Computed values

[HSE06@PBE] ordered InSe₀.₅S₀.₅ (space group R3m), nanosheet, 1L (remark: doubtful): IP = 6.57 eV
[HSE06@PBE] cadmium mercury zinc telluride CdHgZnTe₃ (space group Imm2), (010) slab, 9.0-Å-thick slab: IP = 5.51 eV
[PBE+D3] zinc-blende indium phosphide (space group F4̄3m), (110) slab, 12.6-Å-thick slab: IP = 5.19 eV [lab value: ionisation energy 5.68 eV (single crystal, (110) face, photoelectric threshold)]
[PBE0@PBE] ordered Sr₀.₅Ca₀.₅H₂ (space group Pmn2₁), (100) slab, 5.6-Å-thick slab: IP = 5.44 eV
[PBE+D3(BJ)] ordered Mg₀.₅Zn₀.₅Se (space group P6₃mc), (101̄0) slab, 3.6-Å-thick slab: IP = 5.99 eV
[AM05] wurtzite zinc telluride (space group P6₃mc), (112̄0) slab, 12.8-Å-thick slab: IP = 5.18 eV [lab value: ZnTe (phase not stated): ionisation energy 5.76 eV (photothreshold)]
[DFT-PBEsol] pyrite-type osmium diselenide, (001) slab, 11.9-Å-thick slab: IP = 4.85 eV
[DFT (LDA)] ordered Sb₂Se₁.₅Te₁.₅, nanosheet (remark: doubtful): IP = 5.27 eV
[DFT-PBEsol] SnCdSeTe (space group R3m), (112̄0) slab, 4.3-Å-thick slab: IP = 5.08 eV
[DFT-PBEsol] iron arsenic sulfide (FeAsS) (space group P2₁/c), (010) slab, 14.0-Å-thick slab (remark: doubtful): IP = 4.76 eV
[PBE+D3(BJ)] rhombohedral BiAlO3 (space group R3c), (11-20) surface, 8.1 Å film: IP = 5.27 eV
[DFT-PBE] low cristobalite (silica), (001) slab, 5.3-Å-thick slab: IP = 8.05 eV [lab value: SiO2 (amorphous): ionisation energy 9.4 eV]